Relaxed structures from a DFT study of interstitial H near the interface of SiO2 on 4H-SiC(1-100)

They can include metastable forms and reference structures, such as a clean host or a free molecule. Learned potentials proposed many of the starting structures, and made any amorphous part.

A periodic cell (C160H9O138Si224, charge -1), relaxed in HSE06:
531
Lattice="12.3112 10.0772 0 -12.3112 10.0772 0 -0.1149 0.7693 25.09" pbc="T T T"
C -3.073 14.34 0.025
Si -1.531 15.457 0.09
Si -4.679 5.136 0.211
Si 4.544 5.267 0.173
C -4.54 7.035 0.229
C 7.839 6.978 0.192
C -7.69 7.182 0.167
C 4.629 7.178 0.173
H -9.267 10.026 0.195
H 3.057 10.02 0.179
Si 4.537 15.344 0.178
Si 1.491 5.282 0.339
C 1.511 7.171 0.255
Si 1.484 15.39 0.295
C 1.501 17.271 0.272
Si -1.548 5.114 0.377
C -1.555 7.004 0.377
C -1.565 17.175 0.559
Si 6.226 7.747 1.026
Si -3.103 12.756 1.015
C -6.19 14.635 1.012
C -0.065 14.65 1.046
Si 3.044 2.778 1.134
C -3.149 4.515 1.148
Si -9.247 7.76 1.147
Si -6.133 7.759 1.069
Si 3.08 7.756 1.141
Si 6.104 12.749 1.147
Si -6.186 12.758 1.117
Si -0.034 12.757 1.095
Si 3.026 12.864 1.121
C 6.079 14.635 1.063
Si -0.004 2.634 1.183
Si -3.12 2.665 1.243
C 0.004 4.522 1.202
C 3.054 4.67 1.196
Si -3.083 7.705 1.229
Si -0.019 7.749 1.187
Si 9.261 7.71 1.25
C -9.251 9.629 1.219
C -6.126 9.648 1.177
C -3.107 9.581 1.204
C -0.065 9.631 1.199
C 3.054 9.626 1.204
C 6.184 9.636 1.177
C 9.19 9.632 1.24
C 3.038 14.755 1.18
Si -0.064 17.84 1.208
C -0.055 19.727 1.242
H -3.164 14.958 1.786
C 1.55 2.086 2.048
Si -7.701 10.277 2.03
Si 1.505 10.28 2.034
Si 4.606 10.268 2.027
C -7.733 12.175 1.997
C -4.623 12.207 2.025
C -1.585 12.199 2.017
C 1.511 12.179 2.002
C 4.552 12.17 2.004
C -1.559 2.073 2.093
Si -10.797 10.268 2.067
Si -4.618 10.278 2.08
Si -1.585 10.275 2.078
Si 7.673 10.257 2.117
Si 10.732 10.251 2.124
C 7.633 12.155 2.088
C 6.179 7.12 2.849
Si -6.195 5.21 2.88
Si -3.12 5.191 2.932
Si 6.155 5.223 2.854
C -6.149 7.111 2.865
C -0.014 7.098 2.949
C 3.069 7.138 2.928
Si -0.054 15.319 2.885
Si 3.046 15.332 2.942
C 3.072 17.218 2.935
Si -0.015 5.197 2.963
Si 3.066 5.251 2.954
C -3.09 7.083 2.974
C 0.013 17.206 2.994
Si -3.109 15.414 3.144
C -3.115 17.265 3.071
Si -1.558 2.699 3.846
Si 1.532 2.71 3.823
C -4.663 4.589 3.811
C -1.57 4.586 3.83
C 4.615 4.606 3.795
Si -4.635 7.737 3.812
Si -1.551 7.735 3.836
Si -7.694 7.753 3.789
Si 1.526 7.751 3.823
Si 4.625 7.751 3.777
C -10.788 9.642 3.847
C -7.698 9.643 3.813
C -4.626 9.633 3.841
C -1.566 9.631 3.841
C 1.507 9.641 3.816
C 4.603 9.641 3.811
Si -7.715 12.792 3.788
Si -4.627 12.806 3.805
Si -1.573 12.807 3.799
Si 1.505 12.797 3.789
Si 4.571 12.788 3.793
Si 7.654 12.779 3.839
C 1.495 14.684 3.807
C 4.587 14.678 3.804
Si 1.534 17.828 3.849
C 1.53 4.6 3.851
Si 7.656 7.767 3.863
C 7.661 9.646 3.882
C 10.756 9.643 3.889
C -4.672 14.688 3.864
C -1.546 14.691 3.862
Si -1.536 17.838 3.872
Si -0.01 0.194 4.737
C -0.011 2.09 4.72
Si -9.244 10.267 4.705
Si -6.169 10.272 4.702
Si -3.095 10.271 4.723
Si -0.025 10.273 4.708
Si 3.052 10.266 4.691
Si 6.122 10.276 4.721
Si 9.212 10.266 4.749
C -9.242 12.165 4.7
C -6.171 12.166 4.674
C -3.096 12.168 4.704
C -0.034 12.169 4.686
C 3.038 12.163 4.684
C 6.108 12.166 4.697
C 9.207 12.162 4.728
Si -4.646 5.23 5.586
Si -1.566 5.229 5.599
Si 1.516 5.232 5.618
Si 4.603 5.231 5.578
C -7.702 7.127 5.578
C -4.635 7.124 5.591
C -1.555 7.122 5.61
C 1.52 7.127 5.609
C 4.609 7.128 5.573
C 7.659 7.128 5.634
Si -4.665 15.314 5.626
Si -1.543 15.315 5.626
Si 1.505 15.31 5.596
Si 4.593 15.307 5.577
C -1.549 17.204 5.645
C 1.529 17.203 5.632
Si -6.175 12.786 6.449
Si -3.097 2.711 6.493
Si -0.024 2.713 6.485
C -3.101 4.601 6.484
C -0.034 4.603 6.501
C 3.064 4.602 6.494
Si -9.24 7.745 6.49
Si -0.023 7.749 6.498
Si 3.067 7.747 6.478
Si -6.169 7.751 6.47
Si -3.096 7.75 6.484
Si 6.131 7.753 6.493
C -9.25 9.636 6.486
C -6.168 9.639 6.477
C -3.09 9.639 6.494
C -0.026 9.638 6.487
C 3.051 9.636 6.474
C 6.13 9.64 6.492
C 9.219 9.638 6.519
Si -9.255 12.788 6.467
Si -3.093 12.794 6.479
Si -0.032 12.79 6.466
Si 3.042 12.787 6.455
Si 6.125 12.788 6.457
C -6.196 14.671 6.488
C -3.097 14.683 6.492
C -0.024 14.677 6.512
C 3.054 14.677 6.482
C 6.124 14.675 6.464
Si -3.098 17.826 6.506
Si -0.016 17.826 6.518
C -0.017 19.715 6.512
C -7.71 12.159 7.322
C -4.637 12.164 7.345
C 1.498 12.16 7.344
C 4.586 12.161 7.319
C -1.553 2.094 7.397
C 1.509 2.086 7.357
Si -10.791 10.268 7.378
Si -7.71 10.265 7.351
Si -4.63 10.271 7.362
Si -1.555 10.274 7.383
Si 1.51 10.267 7.363
Si 4.589 10.267 7.352
Si 7.674 10.269 7.374
Si 10.76 10.271 7.4
C -1.555 12.172 7.387
C 7.666 12.163 7.352
C -6.16 7.122 8.24
Si -6.191 15.306 8.245
Si 6.126 15.308 8.227
Si -3.098 5.234 8.258
Si -0.045 5.231 8.279
Si 3.06 5.228 8.28
C -3.095 7.127 8.261
C -0.033 7.124 8.284
C 3.066 7.122 8.27
C 6.142 7.121 8.261
Si -3.096 15.312 8.268
Si -0.039 15.308 8.286
Si 3.056 15.304 8.27
C -3.097 17.204 8.284
C -0.029 17.2 8.303
C 3.071 17.198 8.276
Si 1.495 2.702 9.122
C -4.651 4.6 9.091
C 1.493 4.593 9.147
Si -7.682 7.736 9.138
Si 1.516 7.747 9.148
Si 4.623 7.737 9.149
Si -4.63 7.754 9.141
C -7.706 9.62 9.118
C -4.623 9.64 9.136
C 1.503 9.633 9.145
C 4.598 9.62 9.118
C 7.684 9.638 9.147
Si -7.711 12.786 9.074
Si -4.641 12.791 9.113
Si 1.489 12.778 9.112
Si 4.594 12.787 9.068
Si 7.667 12.789 9.114
C -4.652 14.678 9.1
C 1.498 14.667 9.148
Si -1.554 2.717 9.181
C -1.58 4.61 9.209
C 4.608 4.598 9.174
Si -1.577 7.754 9.174
Si 7.677 7.752 9.159
C -10.8 9.634 9.158
C -1.553 9.643 9.163
C 10.764 9.642 9.181
Si -1.554 12.796 9.175
C -1.577 14.687 9.213
C 4.611 14.675 9.158
Si -1.575 17.829 9.191
Si 1.522 17.824 9.156
C -9.251 12.127 9.906
C 3.054 12.127 9.898
C 6.11 12.151 9.946
Si -9.242 10.231 10.004
Si 3.063 10.231 9.993
Si -6.174 10.269 9.984
Si -3.09 10.28 10.035
Si 6.13 10.268 9.987
Si 9.222 10.278 10.043
C -6.194 12.152 9.952
C -3.11 12.163 10.013
C 9.2 12.161 10.014
C -0.008 2.1 10.103
Si -0.024 10.273 10.069
C -0.01 12.176 10.096
Si -0.014 20.349 10.084
Si -4.66 5.238 10.834
Si -4.66 15.316 10.844
Si 1.482 5.237 10.913
C -7.64 7.116 10.922
C -4.627 7.138 10.924
C 1.518 7.128 10.929
C 4.668 7.117 10.937
C 7.682 7.138 10.945
Si 1.487 15.314 10.911
C 1.524 17.205 10.933
Si 4.649 5.224 10.98
Si -1.595 5.26 11.012
C -1.6 7.153 10.981
Si -1.592 15.337 11.017
Si 4.651 15.3 10.967
C -1.598 17.231 10.999
Si -9.271 12.78 11.602
Si 3.037 12.779 11.594
C 3.033 4.591 11.739
Si -6.239 12.757 11.703
Si 6.069 12.757 11.695
C 3.038 14.666 11.731
C -3.192 4.568 11.778
Si 3.11 7.699 11.769
Si -6.132 7.808 11.816
Si -0.035 7.759 11.803
Si 6.18 7.811 11.84
C -9.228 9.571 11.787
C 3.078 9.572 11.771
C -6.167 9.683 11.75
C -3.087 9.701 11.826
C 6.14 9.684 11.755
C 9.225 9.7 11.833
Si -3.099 12.767 11.784
Si 9.212 12.767 11.783
C -3.191 14.646 11.784
C 6.209 14.629 11.841
Si -0.026 17.838 11.81
Si 3.117 17.775 11.767
Si -0.01 2.752 11.914
C -0.047 4.648 11.922
Si -3.135 7.824 11.857
C -0.025 9.625 11.863
Si -0.01 12.83 11.909
C -6.102 14.629 11.851
C -0.041 14.725 11.919
Si -3.135 17.901 11.877
C -0.01 19.703 11.884
C 1.618 2.055 12.643
Si 1.566 10.221 12.648
Si -7.712 10.284 12.64
Si 4.589 10.285 12.633
C 1.617 12.127 12.635
C -7.793 12.174 12.583
C -4.704 12.202 12.63
C 4.516 12.173 12.574
C 7.605 12.204 12.619
C -1.573 2.088 12.706
Si -10.731 10.226 12.683
Si -4.659 10.334 12.661
Si 7.651 10.34 12.658
C -1.572 12.167 12.701
Si -1.548 10.296 12.78
Si 10.768 10.292 12.784
O -3.62 4.942 13.132
O -3.619 15.027 13.136
O 3.274 6.929 13.224
O 3.288 17 13.217
O -0.097 7.091 13.303
O -0.075 17.171 13.308
Si 2.98 5.34 13.44
O -5.924 7.499 13.441
Si 2.989 15.412 13.433
O 6.396 7.527 13.473
O -3.337 7.566 13.487
Si -5.159 14.528 13.513
Si 7.149 14.522 13.504
O -3.336 17.659 13.511
Si 0.071 5.498 13.612
Si 0.084 15.576 13.607
H -1.639 2.48 13.729
H -1.635 12.557 13.725
O 2.121 2.533 13.924
O 2.123 12.588 13.921
O -4.992 12.917 13.867
O 7.312 12.912 13.858
H -7.667 9.833 14.045
H 4.617 9.835 14.04
Si -8.551 12.862 14.115
Si 3.761 12.856 14.107
O 1.556 5.256 14.183
O -10.553 9.734 14.218
O -4.699 9.719 14.173
O 1.704 9.664 14.156
O 7.616 9.751 14.179
O 1.567 15.324 14.178
O 3.991 4.409 14.318
Si -4.653 8.091 14.312
Si 7.67 8.127 14.344
O 3.995 14.479 14.309
O -1.494 9.842 14.359
O 10.832 9.819 14.354
O -5.695 5.105 14.842
O -0.917 5.054 14.813
O -0.915 15.14 14.796
O -5.692 15.201 14.846
O -8.125 12.17 15.484
O 4.198 12.177 15.479
Si 1.745 9.006 15.618
O 2.832 17.83 15.728
Si 1.796 19.084 15.657
O 2.772 7.752 15.756
O -4.664 7.794 15.9
O 7.689 7.88 15.944
O 0.226 8.54 15.949
Si -1.146 9.409 15.887
O 0.274 18.595 15.935
Si -1.084 19.485 15.875
Si -0.964 4.667 16.386
O -1.307 13.146 16.443
Si -0.99 14.731 16.359
Si 6.112 15.228 16.372
Si -6.228 15.259 16.367
O -1.296 3.09 16.523
O -7.208 6.415 16.471
O 5.054 6.436 16.453
O -2.368 8.64 16.579
O 2.278 10.171 16.613
O -2.293 18.748 16.619
O 11.578 10.704 16.747
Si -8.303 7.529 16.832
Si 3.963 7.544 16.849
O -10.001 10.091 16.759
O -0.854 10.673 16.829
Si -8.113 12.914 16.922
Si 4.172 12.929 16.913
O -6.838 13.88 16.95
O 5.457 13.877 16.97
O 2.949 3.838 17.126
O 0.464 4.925 17.136
O -2.167 5.446 17.11
O -7.661 9.022 17.099
O 4.574 9.049 17.124
O 2.916 13.926 17.097
O -2.216 15.494 17.054
O -4.86 5.21 17.221
Si -3.816 8.315 17.217
O 0.419 14.976 17.153
O -4.916 15.396 17.242
Si 8.572 8.355 17.263
Si -0.608 2.005 17.506
Si -0.651 12.096 17.484
Si -8.695 10.14 17.73
Si 3.509 10.187 17.668
O 0.903 12.469 17.713
O 0.922 2.436 17.787
Si 1.531 3.934 17.87
O -4.553 9.595 17.934
O -8.108 11.64 17.927
O 4.14 11.658 17.921
Si 1.499 13.97 17.852
Si -3.511 5.497 18.009
Si -3.53 15.597 17.991
O 7.929 9.643 18.05
O 3.241 7.113 18.235
O 3.253 17.188 18.206
O -3.661 7.107 18.32
O -3.594 17.202 18.334
O -1.314 12.232 18.94
O -1.29 1.978 18.961
O 2.926 9.643 19.075
O -3.475 14.407 19.101
O -3.431 4.333 19.153
O -9.086 9.582 19.201
O 1.799 4.381 19.395
O 1.771 14.345 19.393
Si 3.163 8.101 19.521
Si -4.343 10.173 19.468
Si -8.951 7.998 19.561
O -2.776 9.774 19.635
Si 8.031 10.161 19.618
O -4.496 11.827 19.705
O 7.911 11.83 19.836
O 9.514 9.659 20.012
O -7.47 7.721 20.125
O 4.587 8.06 20.23
Si -3.875 13.301 20.252
Si 8.571 13.302 20.336
O -0.505 18.256 20.317
O 1.925 7.626 20.394
O -0.719 8.151 20.423
O -5.331 9.289 20.449
O 6.917 9.312 20.478
O 2.151 17.662 20.511
Si -1.025 2.099 20.561
Si -1.127 12.267 20.55
Si -1.721 9.386 20.787
Si 1.178 4.339 20.887
Si 1.175 14.393 20.897
O 0.204 3.055 20.972
O 6.554 6.587 20.953
Si 5.964 8.095 21.038
O 0.1 13.189 21.047
Si -1.543 19.357 20.952
O -2.382 2.79 21.1
O 0.331 5.717 21.096
Si 0.52 7.33 21.102
Si -6.208 8.041 21.073
O -0.88 10.747 21.073
O -2.534 12.878 21.07
O 0.431 15.821 21.069
Si 0.667 17.422 21.097
O 11.547 10.697 21.157
O -5.379 6.657 21.272
O -4.798 14.191 21.276
O 7.787 14.236 21.444
Si -4.848 15.713 21.914
O -3.423 16.47 21.91
O 2.4 4.144 21.962
O -2.716 8.965 21.98
O 2.415 14.173 21.954
Si -4.511 5.619 22.18
O -3.067 6.39 22.348
O -2.142 18.75 22.306
O -6.842 8.344 22.519
O 0.628 7.879 22.601
O 5.548 8.302 22.582
O 0.645 18.007 22.59
Si -2.736 17.447 23.038
Si -2.948 7.842 23.086
O 2.963 8.925 23.12
O -9.373 8.973 23.148
Si 2.719 4.502 23.51
Si 2.758 14.58 23.488
O -5.372 15.68 23.462
O -1.55 16.425 23.535
Si -7.839 8.922 23.63
Si 4.499 8.901 23.635
O -4.98 5.439 23.733
Si 1.435 8.769 23.659
O -11.533 10.311 23.731
O 0.808 10.284 23.7
Si 1.412 18.878 23.689
O 4.055 5.423 23.76
O -7.354 10.483 23.761
O 4.982 10.469 23.755
O 4.122 15.47 23.756
O 1.433 5.403 23.935
O 8.284 7.995 23.932
O -4.307 8.171 23.942
O -4.684 10.797 23.855
O -1.789 10.772 23.898
O 7.662 10.895 23.896
O 10.503 10.905 23.947
O 1.508 15.534 23.883
H -1.613 5.455 24.06
O -1.668 8.05 24.054
H -3.082 14.677 24.115
Si -0.326 1.021 24.617
O 2.859 3.257 24.579
Si -3.24 11.058 24.581
Si -0.32 11.071 24.563
Si -6.124 11.151 24.562
Si 6.191 11.163 24.577
O 2.855 13.339 24.567
Si 9.078 11.217 24.655
O -3.242 12.639 24.747
O -0.127 12.696 24.732
O -6.295 12.766 24.736
O -0.096 2.647 24.794
O 5.984 12.774 24.761
O 9.07 12.849 24.844
Si -4.851 15.971 25.014
